First-principles data

r²SCAN+SOC gives KAgZn₃O₄ [#8] a calculated minimum direct band gap of 0.693 eV.

r²SCAN+D3(BJ) gives AgAuN₄Te₂ [#2] a calculated minimum direct band gap of 1.006 eV.